## MgAg2Ga6 (P6/mmm)
r2SCAN results
imaginary part of the interband dielectric function at 3 eV: 6.9
imaginary part of the interband dielectric function at 5 eV: 2.8

## Cu4Zn3Ga2 (R-3m)
r2SCAN results
imaginary part of the interband dielectric function at 0.5 eV: 61
imaginary part of the interband dielectric function at 0.75 eV: 39
imaginary part of the interband dielectric function at 1 eV: 32
imaginary part of the interband dielectric function at 1.25 eV: 13
imaginary part of the interband dielectric function at 1.5 eV: 9.7
imaginary part of the interband dielectric function at 2 eV: 13

## LiRh2Zn3 (Cmmm)
r2SCAN results
imaginary part of the interband dielectric function at 0.5 eV: 38
imaginary part of the interband dielectric function at 0.75 eV: 27
imaginary part of the interband dielectric function at 1 eV: 22
imaginary part of the interband dielectric function at 1.25 eV: 21
imaginary part of the interband dielectric function at 1.5 eV: 23
imaginary part of the interband dielectric function at 2 eV: 17

## MnIn2SbO8 (Cmmm)
r2SCAN+U results
imaginary part of the interband dielectric function at 3 eV: 2.2
imaginary part of the interband dielectric function at 5 eV: 4.1

## V4MoSn (P4/mmm)
r2SCAN results
imaginary part of the interband dielectric function at 0.5 eV: 54
imaginary part of the interband dielectric function at 0.75 eV: 51
imaginary part of the interband dielectric function at 1 eV: 43
imaginary part of the interband dielectric function at 1.25 eV: 47
imaginary part of the interband dielectric function at 1.5 eV: 39
imaginary part of the interband dielectric function at 2 eV: 32

## Sc3SbTe2 (C2/c)
r2SCAN+rVV10 results
imaginary part of the interband dielectric function at 3 eV: 9.1
imaginary part of the interband dielectric function at 5 eV: 7.6

## LaZn2Al3 (C2/m)
r2SCAN results
imaginary part of the interband dielectric function at 3 eV: 18
imaginary part of the interband dielectric function at 5 eV: 5.6

## Ba2Pt4InGa3 (P-4m2)
r2SCAN results
imaginary part of the interband dielectric function at 0.5 eV: 58
imaginary part of the interband dielectric function at 0.75 eV: 54
imaginary part of the interband dielectric function at 1 eV: 30
imaginary part of the interband dielectric function at 1.25 eV: 24
imaginary part of the interband dielectric function at 1.5 eV: 21
imaginary part of the interband dielectric function at 2 eV: 14

## AuTeO4 (Cmmm)
r2SCAN+rVV10 results
imaginary part of the interband dielectric function at 3 eV: 3.3
imaginary part of the interband dielectric function at 5 eV: 2.2

## MnRhS4 (P21/c)
r2SCAN results
imaginary part of the interband dielectric function at 0.5 eV: 0.51
imaginary part of the interband dielectric function at 0.75 eV: 2.0
imaginary part of the interband dielectric function at 1 eV: 10
imaginary part of the interband dielectric function at 1.25 eV: 19
imaginary part of the interband dielectric function at 1.5 eV: 25
imaginary part of the interband dielectric function at 2 eV: 19

## Zr6Al7 (R-3m)
r2SCAN results
imaginary part of the interband dielectric function at 3 eV: 16
imaginary part of the interband dielectric function at 5 eV: 11

## La2PtCu3As4 (P-4m2)
r2SCAN results
imaginary part of the interband dielectric function at 3 eV: 13
imaginary part of the interband dielectric function at 5 eV: 8.4

## Pd4CuAl5 (P4/mmm)
r2SCAN results
imaginary part of the interband dielectric function at 3 eV: 11
imaginary part of the interband dielectric function at 5 eV: 5.2

## Ca2LaSb2 (P-3m1)
r2SCAN+rVV10 results
imaginary part of the interband dielectric function at 3 eV: 8.1
imaginary part of the interband dielectric function at 5 eV: 7.4

## Ca3Rh3Zn8 (Immm)
r2SCAN results
imaginary part of the interband dielectric function at 0.5 eV: 115
imaginary part of the interband dielectric function at 0.75 eV: 67
imaginary part of the interband dielectric function at 1 eV: 39
imaginary part of the interband dielectric function at 1.25 eV: 29
imaginary part of the interband dielectric function at 1.5 eV: 25
imaginary part of the interband dielectric function at 2 eV: 17

## Ti4Nb3Bi (P4/mmm)
r2SCAN results
imaginary part of the interband dielectric function at 3 eV: 17
imaginary part of the interband dielectric function at 5 eV: 12

## MgZrAu (P63/mmc)
r2SCAN results
imaginary part of the interband dielectric function at 0.5 eV: 62
imaginary part of the interband dielectric function at 0.75 eV: 37
imaginary part of the interband dielectric function at 1 eV: 18
imaginary part of the interband dielectric function at 1.25 eV: 13
imaginary part of the interband dielectric function at 1.5 eV: 14
imaginary part of the interband dielectric function at 2 eV: 21

## MgAgGa (I4mm)
r2SCAN results
imaginary part of the interband dielectric function at 3 eV: 13
imaginary part of the interband dielectric function at 5 eV: 2.2

## Ba2AuGa (R3m)
r2SCAN+rVV10 results
imaginary part of the interband dielectric function at 0.5 eV: 32
imaginary part of the interband dielectric function at 0.75 eV: 36
imaginary part of the interband dielectric function at 1 eV: 34
imaginary part of the interband dielectric function at 1.25 eV: 27
imaginary part of the interband dielectric function at 1.5 eV: 18
imaginary part of the interband dielectric function at 2 eV: 9.1

## Sc3Rh3GeAs2 (P-62m)
r2SCAN results
imaginary part of the interband dielectric function at 3 eV: 18
imaginary part of the interband dielectric function at 5 eV: 9.2

## LaYS2 (R-3m)
r2SCAN results
imaginary part of the interband dielectric function at 0.5 eV: 34
imaginary part of the interband dielectric function at 0.75 eV: 8.7
imaginary part of the interband dielectric function at 1 eV: 3.7
imaginary part of the interband dielectric function at 1.25 eV: 2.2
imaginary part of the interband dielectric function at 1.5 eV: 1.7
imaginary part of the interband dielectric function at 2 eV: 2.0

## Ca2Au3InGe4 (P-4m2)
r2SCAN results
imaginary part of the interband dielectric function at 3 eV: 17
imaginary part of the interband dielectric function at 5 eV: 6.1

## ScHf2Pd4Si4 (Immm)
r2SCAN results
imaginary part of the interband dielectric function at 3 eV: 15
imaginary part of the interband dielectric function at 5 eV: 9.0

## SrCoZn2Ga (P4/mmm)
r2SCAN results
imaginary part of the interband dielectric function at 0.5 eV: 8.9
imaginary part of the interband dielectric function at 0.75 eV: 5.8
imaginary part of the interband dielectric function at 1 eV: 7.8
imaginary part of the interband dielectric function at 1.25 eV: 14
imaginary part of the interband dielectric function at 1.5 eV: 16
imaginary part of the interband dielectric function at 2 eV: 24

## Tl3(SeH)4 (P-1)
r2SCAN+rVV10 results
imaginary part of the interband dielectric function at 3 eV: 4.1
imaginary part of the interband dielectric function at 5 eV: 6.4

## La3Pd8Au (R3m)
r2SCAN results
imaginary part of the interband dielectric function at 0.5 eV: 40
imaginary part of the interband dielectric function at 0.75 eV: 46
imaginary part of the interband dielectric function at 1 eV: 29
imaginary part of the interband dielectric function at 1.25 eV: 30
imaginary part of the interband dielectric function at 1.5 eV: 31
imaginary part of the interband dielectric function at 2 eV: 21

## BiMgO3 (Pnma)
r2SCAN results
imaginary part of the interband dielectric function at 3 eV: 4.0
imaginary part of the interband dielectric function at 5 eV: 2.9

## Ce2Zn5Pb (Cmcm)
r2SCAN results
imaginary part of the interband dielectric function at 0.5 eV: 59
imaginary part of the interband dielectric function at 0.75 eV: 42
imaginary part of the interband dielectric function at 1 eV: 32
imaginary part of the interband dielectric function at 1.25 eV: 28
imaginary part of the interband dielectric function at 1.5 eV: 28
imaginary part of the interband dielectric function at 2 eV: 19

## CaRh4In (F-43m)
r2SCAN results
imaginary part of the interband dielectric function at 3 eV: 10
imaginary part of the interband dielectric function at 5 eV: 8.0

## V3Mo2Fe (P4/mmm)
r2SCAN results
imaginary part of the interband dielectric function at 3 eV: 22
imaginary part of the interband dielectric function at 5 eV: 13

## ScZr2Au (P4mm)
r2SCAN results
imaginary part of the interband dielectric function at 3 eV: 13
imaginary part of the interband dielectric function at 5 eV: 7.1

## Hf2ZnB2 (Cmmm)
r2SCAN results
imaginary part of the interband dielectric function at 3 eV: 14
imaginary part of the interband dielectric function at 5 eV: 9.8